Relaxed structures from a DFT study of Re on Zn's site in Zn2SnO4 (P4122)

They can include metastable forms and reference structures, such as a clean host or a free molecule. Learned potentials proposed many of the starting structures, and made any amorphous part.

A periodic cell (O64ReSn16Zn31, charge +3, net moment 2 μB), relaxed in DD-RSH-CAM with forces of up to 0.23 eV/Å left:
112
Lattice="6.133 6.133 -8.6148 6.133 -6.133 -8.6148 -6.133 6.133 -8.6148" pbc="T T T"
O 6.001 4.585 -23.643
Zn 4.632 6.094 -23.623
O 4.529 3.199 -21.638
O 4.55 6.055 -21.587
Sn 3.069 4.68 -21.535
Zn 6.129 4.733 -21.524
O 7.723 3.202 -21.428
Zn 4.584 7.675 -20.425
O 2.956 4.533 -19.477
Sn 7.573 3.075 -19.383
O 6.232 4.563 -19.436
O 2.848 1.547 -19.254
O 6.213 1.58 -19.312
O 9.052 1.585 -19.263
O 2.921 7.732 -19.275
Zn 4.621 4.628 -18.303
O 7.725 0.062 -17.274
O 1.508 2.843 -17.316
O 7.756 2.939 -17.327
O 1.575 6.222 -17.283
O 1.592 9.073 -17.332
O 4.532 0.068 -17.191
O 1.434 0.192 -17.173
O 10.796 0.156 -17.228
Re 0.029 1.438 -17.239
Zn 6.143 1.371 -17.227
Sn 9.146 1.442 -17.236
Sn 3.151 1.479 -17.231
O 4.555 6.232 -17.175
Sn 3.068 7.584 -17.227
O 4.536 2.954 -17.136
Zn 1.547 4.676 -16.083
Zn 1.526 10.572 -16.044
O -0.06 1.606 -15.303
O 3.207 1.595 -15.205
O 9.385 1.569 -15.205
O 3.196 7.729 -15.178
Zn 4.747 -0.007 -15.06
O 6.045 1.579 -15.147
Sn -1.506 3.105 -15.055
Sn 4.697 3.08 -15.072
Zn 4.74 6.145 -15.084
Zn -1.396 6.157 -15.078
O -0.087 7.725 -15.128
Sn -1.461 9.194 -15.077
O 3.192 -1.595 -14.97
O 9.328 -1.583 -14.974
O -0.115 4.531 -15.036
O 3.198 4.532 -14.973
O 6.04 4.564 -15.028
Zn 7.649 1.544 -13.974
Zn 1.547 7.68 -13.999
Zn 1.671 1.552 -13.931
O 4.538 -2.934 -13.021
O 4.549 -0.09 -12.971
O -1.596 3.18 -13.039
O 4.545 3.206 -13.031
O -1.586 6.031 -12.982
O 4.558 6.042 -12.966
Sn 3.063 -1.451 -12.92
Zn 6.127 -1.39 -12.938
O 1.573 -0.089 -12.887
O 7.715 -0.098 -12.866
Zn 0.003 4.736 -12.913
Sn 3.067 4.68 -12.923
Zn 6.132 4.733 -12.939
O 1.579 6.039 -12.878
O 7.722 -2.953 -12.805
O 1.591 3.197 -12.829
O 7.727 3.207 -12.821
Zn -1.513 7.672 -11.88
Zn 4.435 7.681 -11.929
Zn 4.581 1.55 -11.846
O 2.937 -1.602 -10.873
O 2.939 4.538 -10.875
O -3.201 4.56 -10.873
Sn 7.633 -3.008 -10.792
O 6.242 -1.586 -10.815
Zn 1.393 0.013 -10.766
Zn 7.527 0.036 -10.775
Sn 1.453 3.062 -10.767
Sn 7.587 3.07 -10.768
O 0.096 4.55 -10.83
O 6.271 4.613 -10.802
Zn 1.38 6.123 -10.787
O 0.09 1.583 -10.722
O 2.933 1.594 -10.672
O 6.217 1.602 -10.719
O 6.133 -4.49 -10.522
Zn 4.586 -1.457 -9.763
Zn 4.598 4.498 -9.761
Zn -1.525 4.546 -9.701
O 1.578 0.096 -8.674
O 1.594 2.929 -8.721
O 4.556 0.088 -8.566
Zn 0.001 1.405 -8.618
Zn 6.13 1.404 -8.617
Sn 3.064 1.451 -8.625
O 4.67 -3.309 -8.537
O -1.598 2.932 -8.512
O 4.54 2.941 -8.515
Zn 1.52 -1.516 -7.552
Zn 1.525 4.546 -7.534
O 3.209 1.591 -6.575
O -0.094 1.584 -6.514
Sn -1.454 3.062 -6.466
O 3.182 -1.602 -6.375
O -0.101 4.553 -6.406
Zn 1.547 1.548 -5.432
Sn 3.062 -1.458 -4.319
O 1.581 -0.077 -4.276
Zn 1.508 -0.037 -2.265

A periodic cell (O64ReSn16Zn31, charge +2, net moment 3 μB), relaxed in DD-RSH-CAM:
112
Lattice="6.133 6.133 -8.6148 6.133 -6.133 -8.6148 -6.133 6.133 -8.6148" pbc="T T T"
O 6.021 4.579 -23.65
Zn 4.679 6.114 -23.628
O 4.537 3.208 -21.645
O 4.554 6.052 -21.579
Zn 6.135 4.733 -21.529
O 7.725 3.202 -21.43
Zn 4.582 7.676 -20.426
O 2.942 4.531 -19.485
Sn 7.581 3.072 -19.385
O 6.23 4.557 -19.433
O 2.908 1.581 -19.272
O 6.224 1.58 -19.32
O 9.066 1.594 -19.26
O 2.921 7.729 -19.274
Zn 4.606 4.61 -18.305
O 7.715 0.066 -17.274
O 1.508 2.865 -17.325
O 7.74 2.941 -17.328
O 1.576 6.222 -17.282
O 1.592 9.075 -17.332
O 4.548 0.067 -17.188
O 1.506 0.163 -17.244
O 10.758 0.165 -17.219
Sn 3.124 1.447 -17.241
Zn 6.132 1.379 -17.231
Sn 9.138 1.446 -17.222
O 4.55 6.227 -17.18
Sn 3.066 7.586 -17.226
O 4.523 2.941 -17.134
Zn 1.542 4.651 -16.105
Zn 1.539 10.664 -16.11
O -0.083 1.579 -15.211
O 3.197 1.594 -15.203
O 9.356 1.582 -15.191
O 3.199 7.727 -15.179
Zn 4.743 -0.007 -15.065
O 6.04 1.58 -15.143
Sn 4.683 3.073 -15.077
Zn -1.397 6.149 -15.075
Zn 4.734 6.14 -15.081
O -0.088 7.72 -15.129
Sn -1.451 9.2 -15.081
O 3.196 -1.591 -14.973
O 9.341 -1.575 -14.979
Sn -1.492 3.089 -15.032
O -0.109 4.536 -15.029
O 3.192 4.534 -14.975
O 6.034 4.557 -15.029
Zn 1.609 1.546 -13.964
Zn 7.654 1.549 -13.98
Zn 1.549 7.683 -14
O 4.54 -2.935 -13.023
O 4.551 -0.092 -12.971
O -1.601 3.192 -13.016
O 4.538 3.202 -13.032
O -1.583 6.038 -12.977
O 4.554 6.041 -12.967
Sn 3.065 -1.452 -12.923
Zn 6.129 -1.39 -12.935
Sn 9.203 -1.446 -12.927
O 1.577 -0.092 -12.881
O 7.714 -0.095 -12.87
Zn 0.002 4.743 -12.912
Sn 3.065 4.681 -12.924
Zn 6.129 4.733 -12.933
O 1.58 6.041 -12.876
O 7.732 -2.941 -12.831
O 1.591 3.198 -12.825
O 7.726 3.208 -12.817
Zn -1.523 7.682 -11.868
Zn 4.522 7.679 -11.884
Zn 4.582 1.55 -11.847
O 2.939 -1.599 -10.873
O 2.935 4.542 -10.874
O -3.21 4.558 -10.868
Sn 7.623 -3.045 -10.814
O 6.24 -1.598 -10.818
Zn 1.396 0.006 -10.767
Zn 7.528 0.016 -10.773
Sn 1.452 3.063 -10.769
Sn 7.582 3.067 -10.766
O 0.094 4.551 -10.826
O 6.242 4.579 -10.812
Zn 1.388 6.126 -10.782
O 0.092 1.58 -10.718
O 2.932 1.594 -10.668
O 6.219 1.587 -10.718
O 6.213 -4.555 -10.638
Zn 4.589 -1.483 -9.742
Zn 4.592 4.532 -9.737
Zn -1.534 4.553 -9.7
O 1.581 0.095 -8.668
O 1.595 2.929 -8.722
Re 6.134 -4.655 -8.617
O 4.555 0.089 -8.566
Zn -0.001 1.399 -8.616
Zn 6.132 1.402 -8.616
Sn 3.065 1.453 -8.621
O 4.623 -3.269 -8.522
O -1.597 2.929 -8.511
O 4.539 2.942 -8.515
Zn 1.525 -1.523 -7.542
Zn 1.532 4.553 -7.533
O 3.21 1.596 -6.573
O -0.094 1.58 -6.514
Sn -1.454 3.063 -6.464
O 3.189 -1.602 -6.362
O -0.097 4.551 -6.407
Zn 1.549 1.543 -5.421
Sn 3.061 -1.446 -4.306
O 1.577 -0.081 -4.268
Zn 1.452 -0.019 -2.219

A periodic cell (O64ReSn16Zn31, charge +1, net moment 2 μB), relaxed in DD-RSH-CAM:
112
Lattice="6.133 6.133 -8.6148 6.133 -6.133 -8.6148 -6.133 6.133 -8.6148" pbc="T T T"
Zn 4.691 6.119 -23.671
O 4.538 3.209 -21.652
O 4.553 6.05 -21.591
Zn 6.135 4.739 -21.543
O 7.722 3.206 -21.438
Zn 4.582 7.677 -20.444
O 2.945 4.535 -19.488
Sn 7.575 3.071 -19.392
O 6.226 4.56 -19.442
O 2.927 1.583 -19.29
O 6.218 1.582 -19.336
O 9.048 1.592 -19.276
O 2.925 7.729 -19.276
Zn 4.604 4.601 -18.304
O 1.57 0.139 -17.253
O 7.695 0.073 -17.279
O 1.588 2.892 -17.328
O 7.715 2.936 -17.333
O 1.579 6.221 -17.279
O 1.595 9.07 -17.33
O 4.57 0.072 -17.183
O 10.694 0.138 -17.209
Sn 3.124 1.447 -17.239
Zn 6.132 1.392 -17.231
Sn 9.142 1.447 -17.222
O 4.553 6.227 -17.179
Sn 3.066 7.584 -17.227
O 4.549 2.937 -17.129
Zn 7.66 4.601 -16.158
Zn 1.548 4.612 -16.131
Zn 1.544 10.706 -16.139
O -0.089 1.578 -15.173
O 3.216 1.592 -15.185
O 9.337 1.583 -15.172
O 3.201 7.726 -15.179
Zn 4.746 -0.002 -15.064
O 6.046 1.582 -15.126
Sn -1.49 3.08 -15.053
Sn 4.688 3.07 -15.071
Zn -1.398 6.14 -15.08
Zn 4.735 6.138 -15.076
O -0.092 7.715 -15.131
Sn -1.45 9.201 -15.087
O 3.201 -1.593 -14.972
O 9.334 -1.583 -14.979
O -0.107 4.536 -15.038
O 3.199 4.535 -14.972
O 6.038 4.56 -15.021
O -0.105 10.703 -15.041
Zn 1.594 1.548 -13.984
Zn 7.666 1.549 -13.977
Zn 1.547 7.683 -14.003
O 4.537 -2.935 -13.022
O 4.555 -0.094 -12.964
O -1.6 3.197 -13.024
O 4.542 3.206 -13.024
O -1.581 6.038 -12.983
O 4.551 6.045 -12.965
Sn 3.065 -1.45 -12.925
Zn 6.131 -1.398 -12.923
Sn 9.202 -1.445 -12.928
O 1.58 -0.088 -12.883
O 7.712 -0.095 -12.864
Zn 0 4.735 -12.924
Sn 3.066 4.683 -12.923
Zn 6.129 4.739 -12.919
O 1.576 6.039 -12.883
O 7.731 -2.936 -12.824
O 1.593 3.198 -12.825
O 7.726 3.209 -12.811
Zn -1.536 7.682 -11.87
Zn 4.537 7.68 -11.863
Zn 4.585 1.55 -11.845
O 2.931 -1.598 -10.875
O 2.93 4.54 -10.875
O -3.204 4.55 -10.869
Sn 7.621 -3.053 -10.795
O 6.237 -1.597 -10.809
Zn 1.395 0.005 -10.771
Zn 7.529 0.007 -10.768
Sn 1.451 3.064 -10.771
Sn 7.582 3.068 -10.761
O 0.091 4.55 -10.83
O 6.235 4.569 -10.807
Zn 1.384 6.131 -10.783
O 6.22 -4.555 -10.674
O 0.09 1.58 -10.722
O 2.93 1.593 -10.669
O 6.223 1.582 -10.717
Zn 4.583 -1.52 -9.717
Zn -1.534 4.564 -9.695
Zn 4.587 4.572 -9.709
O 1.578 0.094 -8.668
O 1.592 2.929 -8.723
Re 6.13 -4.642 -8.616
O 4.551 0.088 -8.569
Zn -0.001 1.4 -8.616
Zn 6.132 1.397 -8.616
Sn 3.064 1.451 -8.622
O 4.543 -3.24 -8.52
O -1.594 2.928 -8.509
O 4.536 2.936 -8.518
Zn 1.532 4.565 -7.538
O 3.205 1.596 -6.572
O -0.093 1.581 -6.511
Sn -1.453 3.065 -6.461
O 3.185 -1.598 -6.359
O -0.093 4.55 -6.403
Zn 1.549 1.544 -5.404
Sn 3.062 -1.445 -4.304
O 1.578 -0.083 -4.256
Zn 1.44 -0.014 -2.177
